Calculated properties

With r²SCAN, we obtain for an In atom (bonded to 5 O; 3.60 Å from the defect) at an O vacancy holding two H (charge +2; as one H on metal and a hydroxyl; the missing O was bonded to 1 In and 2 Ga; nearest metals Ga at 1.9 Å, Ga at 2.1 Å, In at 2.3 Å, Zn at 2.9 Å and Zn at 3.1 Å) in amorphous InGaZnO4 (remark: not checked against measurements; a learned potential made the glass; includes a lasting rearrangement of the glass; without the cell's charged background, about 0.2 eV higher per unit of positive charge; with the core hole its sign may differ) an initial-state ΔBE(In 1s) vs. the In mean in the defect-free film of 0.26 eV and an In 1s BE shift (initial state only, same atom, defective minus pristine) of -0.25 eV.